Calculated properties

A Co atom (in C5H5Co; bonded to 5 C, and to 3 Co of the surface) of the adsorbed product of the step Co(C5H5)(CO)* → Co(C5H5)* + CO* (earlier: CoCp(CO)2 dissociates at its bond to CO) on adsorbate-free Co(0001) (coverage 1.19 per nm²) was studied in r²SCAN+rVV10 (remark: the product may have lower forms), where its shortest bond length Co-C equals 2.16 Å, its longest bond length Co-C equals 2.17 Å, its shortest bond length Co-Co (to the surface) equals 2.27 Å, its longest bond length Co-Co (to the surface) equals 2.28 Å and its height above the adsorbate-free surface's top heavy atom equals 1.7 Å.